First-principles data

1. amorphous SiO2-CaO-B2O3-MgO (18.3 mol% CaO, 12.9 mol% MgO and 7.5 mol% B2O3, balance SiO2): r2SCAN (remark: a learned potential made the glass) static relative permittivity εr 6.06
2. amorphous Zn0.62Ga0.26In0.12O1.19: r²SCAN+rVV10 (remark: a learned potential made the glass) density 5.651 g/cm³, elastic modulus 94.5 GPa, mean number of nearest neighbours around a cation 4.44, mean bond length ⟨d⟩ 1.987 Å, formation energy per atom -1.71 eV per atom
3. amorphous SnO2-In2O3-SiO2-WO3 (13.6 mol% In2O3, 13.6 mol% SiO2 and 9.1 mol% WO3, balance SnO2): r2SCAN (remark: a learned potential made the glass) static relative permittivity εr 13.2
4. amorphous Si0.95B0.05OxNy (N/(N+O) = 0.59): r2SCAN (remark: a learned potential made the glass) static relative permittivity εr 7.00
5. amorphous Se61Si33Te6: r²SCAN+rVV10 (remark: a learned potential made the glass) density 3.344 g/cm³, elastic modulus 13.0 GPa, CN_avg 2.66, mean bond length ⟨d⟩ 2.312 Å, formation energy per atom -0.358 eV per atom
6. amorphous In2O3-SnO2-GeO2 (38.9 mol% In2O3 and 9.7 mol% GeO2, balance SnO2): r2SCAN (remark: a learned potential made the glass) static relative permittivity εr 14.8
7. amorphous Ge48Se16Te36: r²SCAN with HSE06's shift (remark: a learned potential made the glass; this method failed a lab check: Tauc gap, between like materials) computed E_Tauc 0.453 eV
8. amorphous ZrO2-Al2O3-HfO2 (24.9 mol% HfO2 and 18.3 mol% Al2O3, balance ZrO2): r²SCAN with HSE06's shift (remark: a learned potential made the glass) computed E_Tauc 5.37 eV, n at 633 nm 2.027